Computed values

With r2SCAN, we obtain for Sr2IrPtZn6 [Fm-3m, #225] a N_4d(EF) of Sr in states/(eV·Sr atom) of 0.35, a N_5d(EF) of Ir in states/(eV·Ir atom) of 0.11, a N_5d(EF) of Pt in states/(eV·Pt atom) of 0.082 and a N_3d(EF) of Zn in states/(eV·Zn atom) of 0.004.

Calculations on C8H9IO2 [Cmc2_1, #36] with r2SCAN+rVV10 yield a me* of 3.50 m_0.

Calculations on ZrTi2InC [P4/mmm, #123] with r2SCAN yield a volume scaling exponent of the magnetic moment of 1.97 and a bulk modulus (K) of 146 GPa.

With r2SCAN, we obtain for SrIrIn3Ga [Pmma, #51] an Ir 5d orbital occupancy per atom of 8.1, an occupied Ir 5d band centre relative to EF of -2.81 eV, an In 5s orbital occupancy per atom of 1.1, an occupied In 5s band centre relative to EF of -5.78 eV, an In 5p orbital occupancy per atom of 2.2 and an occupied In 5p band centre relative to EF of -3.09 eV.

With r2SCAN, we obtain for Sr4InGa3 [Pmm2] a mean Sr Bader volume of 23.8 Å³, a mean In Bader volume of 45.8 Å³ and a mean Ga Bader volume of 40.1 Å³.

With r2SCAN, we obtain for K3Au5Tl [Imma, #74] a nearest-neighbour Au–Tl distance of 2.75 Å, a nearest-neighbour Au–Au distance of 2.79 Å and a nearest-neighbour K–Au distance of 3.33 Å.

With r2SCAN, we obtain for Sr2Au5Ga4 [Fmmm, #69] a reflectivity at 450 nm of 54 %, a reflectivity at 550 nm of 62 %, a reflectivity at 633 nm of 66 % and a reflectivity at 650 nm of 67 %.

With r2SCAN, we obtain for LiBaYO3 [Cmcm, #63] a mean net atomic charge of Li from Bader analysis of 0.86 e, a mean net atomic charge of Ba from Bader analysis of 1.54 e, a mean net atomic charge of Y from Bader analysis of 2.15 e and a mean net atomic charge of O from Bader analysis of -1.52 e.

Calculations on Mg3Fe4Mo6O24 [P-1, #2] with r2SCAN+U shifted to the HSE06 gap yield an index of refraction at 589 nm along a principal axis tilted 42° from b of 2.28, an index of refraction at 589 nm along a principal axis tilted 50° from b of 2.37 and a refractive index n at 36° from [100] (λ = 589 nm) of 2.44.

Calculations on FeB2 [P63/mmc] with r2SCAN yield a formation energy from the elements of -0.11 eV/atom.

Calculations on SrMn3O6 [Cc] with r2SCAN+U yield a conduction-band density-of-states effective mass of 5.9 m_0, an effective DOS Nc (T = 300 K) of 3.6e+20 per cm³, an energy separation to the next conduction band of the same spin of 0.00 eV, a separation between Ec↑ and Ec↓ of 1.17 eV, an effective hole mass of 8.5 m_0 and a hole DOS effective mass of 9.1 m_0.

With r2SCAN, we obtain for Rb2Cd2Se2S [C2/m, #12] a bandgap (r2SCAN, SOC not included) of 1.80 eV.

With r2SCAN+rVV10, we obtain for C11H12Cl2N2OS2 [P-1, #2] a C 2p orbital occupancy per atom of 2.7, a C 2p-band center vs. VBM (occupied states) of -5.33 eV, a H 1s orbital occupancy per atom of 0.7, a H 1s-band center vs. VBM (occupied states) of -5.64 eV, an O 2p orbital occupancy per atom of 4.6 and an O 2p-band center vs. VBM (occupied states) of -3.15 eV.

With r2SCAN+U, we obtain for Na3Cd2FeO6 [C2/m] a mean net atomic charge of Na from Bader analysis of 0.87 e, a mean net atomic charge of Cd from Bader analysis of 1.25 e, a mean net atomic charge of Fe from Bader analysis of 1.99 e and a mean net atomic charge of O from Bader analysis of -1.18 e.

Calculations on MnFe5 [Amm2, #38] with r2SCAN yield a worst-axis ρ0λ of 9.98 ×10⁻¹⁶ Ω m² and a current spin polarization of 65 %.

Calculations on Rb2Gd2TeS3 [P3m1] with r2SCAN+rVV10 yield a me* in the ab plane of 0.66 m_0 and an electron m* (∥ c) of 0.82 m_0.

Calculations on CaPd2Zn10 [Fmmm, #69] with r2SCAN yield a mean net atomic charge of Ca from Bader analysis of 1.40 e, a mean net atomic charge of Pd from Bader analysis of -0.69 e and a mean net atomic charge of Zn from Bader analysis of 0.00 e.

Calculations on Ca2Rh4ZnSb3 [P-4m2, #115] with r2SCAN yield a principal EFG component Vzz at the Ca site of 0.88 ×10²¹ V/m², an asymmetry parameter of the electric field gradient at Ca of 0.06, a magnitude of e²qQ/h at the Ca site of 0.867 MHz, a maximum calcium nuclear quadrupole resonance (NQR) frequency of 0.186 MHz, a principal EFG component Vzz at the Zn site of 1.09 ×10²¹ V/m² and an asymmetry parameter of the electric field gradient at Zn of 0.00.

Calculations on Hg2VO3(PO4) [Cm, #8] with r2SCAN yield a principal EFG component Vzz at the V site of 4.20 ×10²¹ V/m², an asymmetry parameter of the electric field gradient at V of 0.28, a magnitude of e²qQ/h at the V site of 5.28 MHz, a maximum vanadium nuclear quadrupole resonance (NQR) frequency of 1.12 MHz, a principal EFG component Vzz at the P site of 3.92 ×10²¹ V/m² and an asymmetry parameter of the electric field gradient at P of 0.09.

Calculations on CaAgSn2 [Cmcm, #63] with r2SCAN yield a worst-axis ρ0λ of 25.5 ×10⁻¹⁶ Ω m².

With r2SCAN+SOC, we obtain for Tl2GaPaF8 [I-4m2, #119] a valence-band spin-splitting energy of 0.00 meV and a conduction-band spin splitting Δc of 0.00 meV.

Calculations on Ca2CuGa [P2_1/m, #11] with r2SCAN yield a N_3d(EF) of Ca in states/(eV·Ca atom) of 0.39, a N_3d(EF) of Cu in states/(eV·Cu atom) of 0.079, a N_4s(EF) of Ga in states/(eV·Ga atom) of 0.028 and a N_4p(EF) of Ga in states/(eV·Ga atom) of 0.70.

Calculations on CuCd2NpO6 [C2/m, #12] with r2SCAN yield a me* of 2.70 m_0.

Calculations on La3Mg2Au3Sn [Amm2, #38] with r2SCAN yield a formation energy from the elements of -0.81 eV/atom.

With r2SCAN, we obtain for Ti4V3Mn5 [Amm2, #38] a plasma frequency of 2.08 eV, a vF,rms of 2.27 ×10⁵ m/s, a ρλ of 27.9 ×10⁻¹⁶ Ω m², a smallest principal plasma frequency of 2.03 eV, a Drude plasma energy (maximum over directions) of 2.16 eV and a ρλ product along the best axis of 26.4 ×10⁻¹⁶ Ω m².

With r2SCAN, we obtain for murashkoite (iron monophosphide) a principal EFG component Vzz at the Fe site of 3.80 ×10²¹ V/m², an asymmetry parameter of the electric field gradient at Fe of 0.76, a principal EFG component Vzz at the P site of -4.97 ×10²¹ V/m² and an asymmetry parameter of the electric field gradient at P of 0.22.

Calculations on MnFeRuSi [F-43m] with r2SCAN yield a Si 3p orbital occupancy per atom of 3.0 and an occupied Si 3p band centre relative to EF of -4.61 eV.

Calculations on Ca2MgIn [Fm-3m, #225] with r2SCAN yield an incompressibility of 33 GPa.

With r2SCAN+rVV10, we obtain for KGdSiS4 [P2_1, #4] an incompressibility of 30 GPa.

Calculations on YInAl [P-6m2, #187] with r2SCAN yield a volume of 23.0 Å³/atom.

Calculations on Li3Y3NpTe8 [R-3m, #166] with HSE06 yield a theoretical band gap of 1.42 eV.

With r2SCAN+rVV10, we obtain for TlAgSr2Br6 [R3, #146] a volume of 34.9 Å³/atom.